vdW-DF3-opt1 gives the (10-10) surface of La2Cu3Si in P63/mmc (14.3 Å film) a computed energy band gap of 0.0 eV.

PBEsol predicts that the (010) surface of Co4Al5Si in C2/m (7.9 Å film) has a computed energy band gap of 0.0 eV.

HISS gives Hf4NiPd7Sn4 in No. 215 a computed energy band gap of 0.0 eV.

HSE03 predicts that the (100) face of SrScP in No. 129 (thickness t = 10.4 Å) has a computed energy band gap of 0.0 eV.

PBEsol predicts that the (010) face of Fr4RbBr5 in No. 71 (thickness t = 10.9 Å) has a computed energy band gap of 3.9 eV.

rVV10 predicts that the (010) face of strontium sulfite (SrSO3) in No. 11 (thickness t = 10.5 Å) has a computed energy band gap of 4.0 eV.

PBEsol gives Hf4AuS8 in No. 216 a computed energy band gap of 0.0 eV.

HSEsol predicts that Zr3Co2Cu3 in No. 189 has a computed energy band gap of 0.0 eV.

BEEF-vdW gives Ru3CoNi2 in No. 8 a computed energy band gap of 0.0 eV.

HSE03 gives La3Bi2Se in No. 164 a computed energy band gap of 0.0 eV.

TM gives ScAg5 in Amm2 a computed energy band gap of 0.0 eV.

HSE06 gives the (010) face of Nb2WMo3 in No. 65 (thickness t = 20.2 Å) a computed energy band gap of 0.0 eV.

HSE06 predicts that Ag3Al in No. 12 has a computed energy band gap of 0.0 eV.

r2SCAN+D3(BJ) predicts that RhSb3Se4S4 in C2/m has a computed energy band gap of 0.0 eV.

r²SCAN gives MoCr in No. 65 a computed energy band gap of 0.0 eV.

PBEsol gives the (10-11) surface of SrMg2As2 in P-3m1 (10.1 Å film) a computed energy band gap of 1.4 eV.

HSE06 gives W3Mo in P4/nmm a computed energy band gap of 0.0 eV.

PBEsol gives the (100) face of U2Ir2In in No. 127 (thickness t = 11.4 Å) a computed energy band gap of 0.0 eV.

PBEsol gives the (001) face of Ta2Mo2C3 in No. 12 (thickness t = 15.6 Å) a computed energy band gap of 0.0 eV.

HSE06 gives the (010) face of Ta4CN in No. 12 (thickness t = 9.3 Å) a computed energy band gap of 0.0 eV.

DSH gives Cs2CdGeO4 in I-4 a computed energy band gap of 5.7 eV.

HSE06 predicts that the (11-20) face of UPt in No. 166 (thickness t = 8.5 Å) has a computed energy band gap of 0.0 eV. Experiment gives bulk UPt (phase not stated) a band gap of 0 eV (a metal, no gap).

r²SCAN gives the (110) face of Ti3TaIn2 in No. 123 (thickness t = 4.6 Å) a computed energy band gap of 0.0 eV.

HSE03 gives the (11-20) face of VNiGa in No. 194 (thickness t = 8.2 Å) a computed energy band gap of 0.0 eV.